{"formula": "(1 0 0)-oriented PtFe₄W surface", "sg": "F-43m", "case": "a half-occupied layer of Fe termination above W and, on the other side, a half-occupied layer of Fe termination above Pt", "xc": "r2SCAN meta-GGA", "mean surface energy [J/m²]": 2.51, "mean tensile surface stress averaged over directions [N/m]": 2.8}
{"formula": "(0 0 1)-oriented InMg₇ surface", "sg": "I4/mmm", "case": "MgIn termination above 2 Mg and, on the other side, 2 Mg termination above 2 Mg and 2 Mg", "xc": "r2SCAN meta-GGA", "mean surface energy [J/m²]": 0.77, "mean tensile surface stress averaged over directions [N/m]": 0.9}
{"formula": "(0 1 1)-oriented In₆Sc₅Y surface", "sg": "Immm", "case": "In termination above Y and, on the other side, Sc termination above In, Sc, In, Sc, In, Sc and In", "xc": "r2SCAN meta-GGA", "mean surface energy [J/m²]": 1.36, "mean tensile surface stress averaged over directions [N/m]": 0.5}
{"formula": "Sr3Pt4Al4", "sg": "I-43m", "case": "(211) surface, ending in 2 Al over Sr2Al and, on the other side, ending in SrPtAl over Pt", "xc": "r2SCAN meta-GGA", "mean surface energy [J/m²]": 1.14, "mean tensile surface stress averaged over directions [N/m]": 0.4}
{"formula": "(10-11)-oriented 8H-SiC surface", "sg": "P6₃mc", "case": "SiC termination above C and, on the other side, SiC termination above Si", "measured": "SiC (phase not stated): mean surface energy = 2.8 J/m² (ceramic)", "xc": "r2SCAN meta-GGA", "mean surface energy [J/m²]": 3.72, "mean tensile surface stress averaged over directions [N/m]": 0.9}
{"formula": "(1 0 1)-oriented V₂O₅P surface", "sg": "I4₁/amd", "case": "O termination above O and 3 V and, on the other side, 3 O termination above P", "xc": "r2SCAN meta-GGA", "mean surface energy [J/m²]": 1.75, "mean tensile surface stress averaged over directions [N/m]": 1.5}
{"formula": "(10-11)-oriented SrSc₃B₄O₁₂ surface", "sg": "R32", "case": "O termination above O and B and, on the other side, O termination above O and Sc", "xc": "r2SCAN meta-GGA", "mean surface energy [J/m²]": 0.70, "mean tensile surface stress averaged over directions [N/m]": 1.3}
{"formula": "(1 0 0)-oriented Al₈Mn₄Zr surface", "sg": "I4/mmm", "case": "ZrAl₄ termination above Al and, on the other side, Al termination above Al and 4 Mn", "xc": "r2SCAN meta-GGA", "mean surface energy [J/m²]": 1.55, "mean tensile surface stress averaged over directions [N/m]": 0.7}
{"formula": "(1 1 0)-oriented CaBa₄B₃N₆ surface", "sg": "Im-3m", "case": "Ba₂CaBN₂ termination above 2 N and, on the other side, 2 N termination above Ba₂B₂", "xc": "r2SCAN meta-GGA", "mean surface energy [J/m²]": 0.44, "mean tensile surface stress averaged over directions [N/m]": 0.2}
{"formula": "(0 0 1)-oriented PtNi₃Si₄ surface", "sg": "Pm", "case": "a half-occupied layer of Si termination above Ni, Ni, Si and Si and, on the other side, a half-occupied layer of Si termination above Si and Pt", "xc": "r2SCAN meta-GGA", "mean surface energy [J/m²]": 1.74, "mean tensile surface stress averaged over directions [N/m]": 1.4}
{"formula": "(10-11)-oriented IrMg₃ surface", "sg": "P6₃cm", "case": "a half-occupied layer of Ir termination above MgIr and, on the other side, a half-occupied layer of Ir termination above 2 Mg", "xc": "r2SCAN meta-GGA", "mean surface energy [J/m²]": 1.32, "mean tensile surface stress averaged over directions [N/m]": 0.7}
{"formula": "Eu2BiS4", "sg": "Pnma", "case": "(100) surface, ending in Eu over S (out of BiS), S and BiS and, on the other side, ending in S over Bi (out of BiS) and S", "xc": "r2SCAN meta-GGA", "mean surface energy [J/m²]": 0.69, "mean tensile surface stress averaged over directions [N/m]": 0.5}
{"formula": "(0 3 1)-oriented Cr₈P₅ surface", "sg": "Amm2", "case": "P termination above Cr and, on the other side, Cr termination above Cr and P", "xc": "r2SCAN meta-GGA", "mean surface energy [J/m²]": 1.49, "mean tensile surface stress averaged over directions [N/m]": 0.0}
{"formula": "(1 1 0)-oriented Ru₄LaP₁₂ surface", "sg": "Im-3", "case": "a half-occupied layer of P termination above 2 P", "xc": "r2SCAN meta-GGA", "mean surface energy [J/m²]": 1.65, "mean tensile surface stress averaged over directions [N/m]": 0.4}
{"formula": "(1 3 1)-oriented SnIn₂PdIr₂Y₃ surface", "sg": "Amm2", "case": "2 Ir termination above 2 Y and, on the other side, PdIn termination above Y", "xc": "r2SCAN meta-GGA", "mean surface energy [J/m²]": 1.16, "mean tensile surface stress averaged over directions [N/m]": 1.3}
{"formula": "Nb6RhPd", "sg": "Pm-3", "case": "(110) surface, ending in half a plane of Nb over RhPd and, on the other side, ending in half a plane of Nb over 2 Nb and 2 Nb", "xc": "r2SCAN meta-GGA", "mean surface energy [J/m²]": 2.71, "mean tensile surface stress averaged over directions [N/m]": 2.2}